Simulation summary

Within r2SCAN meta-GGA, UPS (P4/nmm) is found to have a 450 nm reflectance of 30 %, a 550 nm reflectance of 32 %, a 633 nm reflectance of 44 % and a 650 nm reflectance of 46 %. Within r2SCAN meta-GGA, MgHf₂Nb₃N₆ (C2/m) is found to have a 450 nm reflectance of 52 %, a 550 nm reflectance of 52 %, a 633 nm reflectance of 64 % and a 650 nm reflectance of 65 %. YCo₂As₂ (I4/mmm) was studied in r2SCAN meta-GGA, where its 450 nm reflectance equals 43 %, its 550 nm reflectance equals 45 %, its 633 nm reflectance equals 47 % and its 650 nm reflectance equals 49 %. La₈P₃Te₄Se (R3̄m) was studied in r2SCAN+rVV10, where its 450 nm reflectance equals 26 %, its 550 nm reflectance equals 23 %, its 633 nm reflectance equals 14 % and its 650 nm reflectance equals 13 %. WN (Pm-3m) was studied in r2SCAN meta-GGA, where its 450 nm reflectance equals 52 %, its 550 nm reflectance equals 48 %, its 633 nm reflectance equals 45 % and its 650 nm reflectance equals 45 %. Within r2SCAN meta-GGA, Y₄Au₂Zn (R3̄m) is found to have a 450 nm reflectance of 31 %, a 550 nm reflectance of 42 %, a 633 nm reflectance of 52 % and a 650 nm reflectance of 54 %. Within r2SCAN meta-GGA, ScAg₃ (Pmmn) is found to have a 450 nm reflectance of 40 %, a 550 nm reflectance of 52 %, a 633 nm reflectance of 58 % and a 650 nm reflectance of 58 %. BaNiCuAs₂ (I4̄m2) was studied in r2SCAN meta-GGA, where its 450 nm reflectance equals 28 %, its 550 nm reflectance equals 27 %, its 633 nm reflectance equals 37 % and its 650 nm reflectance equals 37 %.